When a (012)-oriented surface of niobium nickel germanide (NbNiGe) (Pnma) (NSP calculation) is calculated with r²SCAN, the surface energy is 2.20 J m⁻².
When the (102) surface of Ac2O2Se (Pnma) is calculated with r2SCAN+rVV10, the surface energy is 1.01 J m⁻².